At the optB88-vdW//rev-vdW-DF2 level, CHC* dissociation into CH* and C* on the Al-terminated NiAl(100) surface (remark: not checked against measurements) shows an energy of reaction with all species adsorbed separately of -0.81 eV.
According to rev-vdW-DF2//r²SCAN+rVV10, the etch step (*As)2(*Br)2InBr → the surface without it + InBr3(g) (InBr3 leaving; once the site has reacted with 3 Br2) on bare In0.5Ga0.5As(110) surface (1.46 nm² surface cell) (remark: not checked against measurements; the alloy is an ordered stand-in) has a ΔE_rxn (to separated products) of 1.11 eV.
According to optB88-vdW//rev-vdW-DF2, the reaction Zr(cyclo[C(CH3)CHCCHCH])(MeCp)* → Zr(MeCp)* + cyclo[C(CH3)CHCCHCH]* on Al-terminated D023-ZrAl3(110) (remark: this method puts whole depositions too far uphill; an adsorbate's ring lies on the surface, and has nearly left its metal) has an energy of reaction with all species adsorbed separately of 0.19 eV.
According to r²SCAN+rVV10//rev-vdW-DF2, the reaction SiCl3N(CH3)2* → SiCl2N(CH3)2* + Cl* on Si-terminated HfSi(210) (axes b < c < a) (remark: not checked against measurements) has an energy of reaction with all species adsorbed separately of -1.88 eV.
At the optB88-vdW//rev-vdW-DF2 level, Al(CH3)2(a) + WCl6(a) → Al(CH3)2Cl(a) + WCl5(a) on a W(110) surface (remark: this method puts whole depositions too far uphill) shows an energy of reaction with all species adsorbed separately of -3.48 eV.
At the PBE0-D3(BJ) on r²SCAN+rVV10 geometries level, the reaction Al-O + HCl → Al-Cl + H-O of one molecule with one Al-O bond in amorphous Al2SiO5 (at one 1.75 Å bond picked as typical, with the attacked Al bonded to 4 O, and the leaving O to 1 Si and 2 Al at angles of 116° and 150° to the bond) (remark: the same calculation in r2SCAN+rVV10 missed its lab check on reaction energies; a learned potential made the glass; other bonds change too; the search is unsure in glasses with a metal; the attacked bond doesn't fully break) shows a reaction energy relative to the gas-phase molecule and the pristine glass (negative = exothermic) of 2.35 eV.
At the r²SCAN+rVV10//rev-vdW-DF2 level, the reaction SiH3CH3* → CH3* + SiH3* on Si-terminated MnP-type RhSi(011) (axes b < a < c) precovered with 4.4 PF3 per nm² (surface cell area 1.58 nm²) (remark: not checked against measurements) shows an energy of reaction with all species adsorbed separately of -0.56 eV.
At the optB88-vdW//rev-vdW-DF2 level, SiBr2I2(ads) → SiBr2I(ads) + I(ads) on clean Si-terminated ZrSi2(021), axes c < a < b (remark: not checked against measurements) shows an energy of reaction with all species adsorbed separately of -1.65 eV.
At the RPBE//rev-vdW-DF2 level, the reaction AlH2(Cp)* → AlH(Cp)* + H* on Al/Cu-terminated η2-CuAl(001) (axes b < c < a) (remark: this method puts whole depositions too far uphill) shows an energy of reaction with all species adsorbed separately of 0.21 eV.
At the r²SCAN+rVV10//rev-vdW-DF2 level, CH2CCH* → CHCCH* + H* on Ir(100) (remark: not checked against measurements) shows an energy of reaction with all species adsorbed separately of 0.24 eV.
According to ωB97M-V//r²SCAN+rVV10, the reaction Cl* + H* → HCl(g) (recombinative desorption) at two bonded surface atoms (In-Cl and P-H) on otherwise clean InP(110) (1.47 nm² cell) (remark: not checked against measurements) has a ΔE_rxn (separated products) of 1.56 eV, a ΔE(ads. products), pre-desorption reaction energy of 1.19 eV and an E_des (product) of 0.37 eV.
According to rev-vdW-DF2, the reaction SiClI2* → SiI2* + Cl* on Si-terminated Mo5Si3(110) (remark: not checked against measurements) has an energy of reaction with all species adsorbed separately of -0.68 eV.
At the PBE0-D3(BJ) on r²SCAN+rVV10 geometries level, the reaction Ga-O + H2 → Ga-H + H-O of one molecule with one Ga-O bond in non-crystalline Ga2O3 (averaged over 3 representative bonds) (remark: the same calculation in r2SCAN+rVV10 missed its lab check on reaction energies; a learned potential made the glass; the search is unsure in glasses with a metal; reducing the cations instead may be far more favourable; at some sites the attacked bond doesn't fully break) shows a reaction energy relative to the gas-phase molecule and the pristine glass (negative = exothermic) of 1.01 eV.
At the RPBE//r²SCAN+rVV10 level, the reaction SiH4 → SiH3* + H* (dissociative adsorption) on Pt(111) clean surface (1.07 nm² surface cell) (remark: not checked against measurements; its electronic state is in doubt; other bonds change too) shows an overall reaction energy, from the separated reactants to the product of -1.79 eV.
At the r²SCAN+rVV10 level, the etch step (*N)(*O)2Si(OH) + H2O(g) → (*O)2Si(OH)2 + *NH (H2O breaking the Si-N back bond, with a neighbouring group of the surface as the proton's relay) on amorphous Si2N2O with 1.7 × 10¹⁴ NH2/cm², 3.4 × 10¹⁴ OH/cm² and 3.4 × 10¹⁴ NH/cm² (at the Si atom initially coordinated to three O at 1.62, 1.63 and 1.63 Å and one N at 1.71 Å, breaking the 1.71 Å bond, 1.18 nm² supercell) (remark: not checked against measurements; its edge-sharing tetrahedra may be unusually reactive; one patch of a glass that a learned potential made; one site of one small amorphous model; the surface is metastable, as it has a lower form) shows an energy of the product state with respect to the non-interacting reactants of -0.44 eV.
At the r²SCAN+rVV10//rev-vdW-DF2 level, the dissociation of adsorbed RuHCl3 into adsorbed RuCl3 and H on the Al/Ru-terminated RuAl(110) surface (remark: this method puts whole depositions too far uphill; the slab's lower magnetic state isn't used) shows an energy of reaction with all species adsorbed separately of 0.03 eV.
At the r²SCAN+rVV10 level, the reaction OH* + aniline → NHPh* + H2O (surface group's replacement) on OH-terminated amorphous InGaZnO4 (6.9 OH nm⁻²) (1.16 nm² supercell) (remark: not checked against measurements; one patch of a glass that a learned potential made; other bonds change too) shows a ΔE_rxn (separated reactants → separated products) of 0.23 eV and an energy cost of releasing the product molecule from the surface into the gas phase of 1.12 eV.
At the r²SCAN+rVV10 level, the etch step F2(g) → F (on a further Ge and a further Ge) + F (on the site's neighbour Ge), with the surface's Ge-Ge parted (the first reaction of F2 near the Ge-Ge back bond of (*Ge)2(*GeH)GeF) on Ge(100)(2×1) with two H atoms per dimer (one on each Ge) (1.28 nm² surface cell) (remark: not checked against measurements) shows an energy of the product state with respect to the non-interacting reactants of -4.72 eV.
At the RPBE//rev-vdW-DF2 level, the reaction Hf(N(CH3)2)4(NH3)* → Hf(HN(CH3)2)(N(CH3)2)3(NH2)* on Hf/N-terminated HfN(100) (remark: this method puts whole depositions too far uphill) shows an energy of reaction with all species adsorbed separately of -1.02 eV.
At the HSE06-D3(BJ)//r²SCAN+rVV10 with a CCSD(T) cluster correction level, the reaction (O)2ZrCl2* + H2O → (O)2ZrCl(OH)* + HCl (co-reactant's ligand exchange; following O-H* + ZrCl4 → O-ZrCl3* + HCl and then O-H* + O-ZrCl3* → (O)2ZrCl2* + HCl; the grafted Zr is bonded to two O and one OH of the surface) on OH-terminated amorphous SiO2 (4.1 OH nm⁻²) (1.45 nm² supercell) (remark: not checked against measurements; one patch of a glass that a learned potential made) shows a ΔE_rxn (separated reactants → separated products) of 0.44 eV, an energy of reaction with all products still adsorbed, relative to the isolated reactants of -0.01 eV and an energy cost of releasing the product molecule from the surface into the gas phase of 0.44 eV.
At the r²SCAN+rVV10 level, the reaction Zr-O + HBr → Zr-Br + H-O of one molecule with one Zr-O bond in non-crystalline ZrO2 (attack on Zr bonded to 7 O, cleaving one typical 2.05 Å bond to O that links 3 Zr, at 98° and 140° to that bond) (remark: this method missed its lab check on reaction energies; a learned potential made the glass; other bonds change too; the search is unsure in glasses with a metal; the molecule falls apart with no barrier; the attacked bond doesn't fully break; includes a lasting rearrangement of the glass) shows a reaction energy relative to the gas-phase molecule and the pristine glass (negative = exothermic) of 2.04 eV.
According to RPBE//rev-vdW-DF2, SiHCl3* → SiHCl2* + Cl* on the Si-terminated CoSi2(111) surface with 3.6 CO/nm² preadsorbed (surface cell area 1.12 nm²) (remark: not checked against measurements) has an energy of reaction with all species adsorbed separately of -0.11 eV.
According to r²SCAN+rVV10//rev-vdW-DF2, the dissociation of adsorbed SiF2I into adsorbed SiF2 and I on the Si/Ti-terminated Ti5Si3(0001) surface (remark: not checked against measurements; run without spin, with rev-vdW-DF2's change with spin added; the program warned about an electronic state) has an energy of reaction with all species adsorbed separately of -1.36 eV.
At the rev-vdW-DF2 level, the surface reaction C2H5_ads → C2H4_ads + H_ads on tetragonal MoSi2(110) terminated by both Mo and Si atoms (remark: not checked against measurements) shows an energy of reaction with all species adsorbed separately of -0.15 eV.